Within transition-state theory on rev-vdW-DF2//r2SCAN+rVV10, the reaction O-GaEt2* + N2O → O-GaEt(OEt)* + N2 (oxidant's insertion; following O-H* + GaEt3 → O-GaEt2* + C2H6; the grafted Ga is bonded to one O and one OH of the surface) on α-cristobalite SiO2(101) with 4.9 single silanols per nm² (1.63 nm² cell) (remark: not checked against measurements) is found to have a log_10 k(300 °C) for barrier crossing by the adsorbed reactant (k in s⁻¹) of -1.4 and a log_10 k(400 °C) for barrier crossing by the adsorbed reactant (k in s⁻¹) of 0.8.